First-principles data

IrPdSi2 (space group Pmn21), (100) surface, 8.7 Å film | DFT-PBEsol | work function: 4.85 eV
AlCu3 (space group Pmmn, no. 59), (100)-oriented surface, thickness t = 6.3 Å | DFT (LDA) | work function: 5.02 eV